First-principles data

- KI [Pm-3m]: r2SCAN+rVV10 net spin moment 0.0 μ_B/atom